Calculated properties

r2SCAN+rVV10 predicts that a C atom (in C2H4Al; bonded to 2 H, C and Al; one of 2 alike) of the adsorbed product of the step O-AlEt2* → O-Al(CH2CH2)* + C2H6 (earlier: AlEt3 monomer binds at O-H and loses Et as C2H6) on (101) surface of α-cristobalite SiO2 with a single-silanol density of 4.9 nm⁻² (surface coverage 0.61 nm⁻²) (remark: the product may have lower forms) has a r(C-H) of 1.09 angstrom, an internuclear distance of the carbon-carbon bond of 1.62 angstrom, a r(C-Al) of 1.89 angstrom and a height relative to the topmost heavy atom of the surface before adsorption of 2.6 angstrom.